DFT results

According to RPBE, Ag diffusion in fcc Au (bulk) (remark: the same calculation in r2SCAN missed its lab check) has an Ag_Au–V_Au pair migration barrier of 0.50 eV.